DFT results

Crystal & System & Functional & Remark & Nearest-neighbour distance d$_{NN}$ of Cu (neighbour: Te), charge -2 [Å] & Displacement of Cu from the lattice site in charge state -2 [Å] & Nearest-neighbour distance d$_{NN}$ of Cu (neighbour: Te), charge -4 [Å] & Displacement of Cu from the lattice site in charge state -4 [Å] \\
\hline
2H-MoTe$_{2}$ & substitutional Cu on the Mo site & DD-RSH-CAM & this charge state isn't settled & 2.52 & 0.95 & 2.52 & 0.94 \\